First-principles data

HfSi3O8 (C2/m), shear strain of +1.5% between the [010] and [100] directions / SevenNet-l3i5 (machine-learned potential) / ΔE vs. the undeformed cell: 1.052 meV per atom / shear stress τ: 2.475 GPa
EuGaAl3 (I-4m2), +2% biaxial strain in the (001) plane, other dimensions held / GGA-PBEsol (remark: doubtful) / density of states within about 0.2 eV of the Fermi energy: 0.386 states/eV per atom / spin polarisation near the Fermi level: 38.23 %